Co5FePt6 (P4/mmm, no. 123) / GGA-PBEsol / density of states within about 0.4 eV of the Fermi level 1.123 states/eV per atom / spin polarisation near the Fermi level -51.88 % / shear modulus (Hill average) 123.1 GPa / Young's modulus (Hill average) 317.2 GPa / elastic constant C11 478.5 GPa / elastic constant C12 107.3 GPa
WAl5 (P6322) / HISS+SOC / density of states within about 0.4 eV of the Fermi level 0.132 states/eV per atom
Ti2NbMo3 (C2), Cr substituting for Mo (next to 6 Mo, 4 Nb and 4 Ti), 1 in 12 / HSE06 hybrid DFT / density of states within about 0.4 eV of the Fermi level 0.653 states/eV per atom
Co2Si2Y (I4/mmm, no. 139), Fe(Co), dopant: Fe, 25% / DFT-LDA / density of states within about 0.4 eV of the Fermi level 0.595 states/eV per atom